First-principles data

the first intermediate in the aqueous cleavage of the Si-O bond of SiF3-OZr(OH)3 (a cluster model of a silicate of Zr) by water (helped by H3PO4) (3 further explicit waters, etchant at 1 mol/L, associative path; at this point: adduct) was studied in B3LYP-D4/C-PCM, where its d(Si–O) for the bond to the leaving group equals 1.642 angstrom.
Within B3LYP-D4/C-PCM, the fourth transition state (TS4) of H3PO4 attack on the Si-O bond of the SiO2 model cluster SiF3-OSiH3 in water (1 further explicit water, etchant at 1 mol/L, associative path; at this point: H transfer) is found to have a d(Si–O) for the bond to the leaving group of 1.927 angstrom and an imaginary frequency (absolute value) of 481 cm⁻¹.